Calculated properties

- barium zinc oxide (space group P4/nmm, No. 129): r2SCAN 50th-percentile optical transition energy 8.562 eV
- BFH<sub>5</sub>N (space group Cmc2<sub>1</sub>, No. 36): rev-vdW-DF2 50th-percentile optical transition energy 12.46 eV